Simulation summary

Within B2GP-PLYP-D3(BJ)//ωB97X-D3(BJ), SiCl(NH2)2(g) dissociating to SiCl(NH2)(g) and NH2(g) (remark: not checked against measurements) is found to have a 0 K bond dissociation energy of 2.52 eV.